According to B3LYP-D4/C-PCM with 12 explicit outer waters, aqueous [NbO(O2)2(H2O)2]⁻ (roughly pentagonal bipyramidal, singlet, ligand bound by 4 O; ligand, in any protonation state: peroxide) has a mean bond length from Nb to the ligand's O of 2.018 Å, a mean bond length from Nb to oxo of 1.771 Å, a mean bond length from Nb to water of 2.275 Å, a number of hydrogen bonds donated to the outer waters of 4 and a number of hydrogen bonds accepted from the outer waters of 7.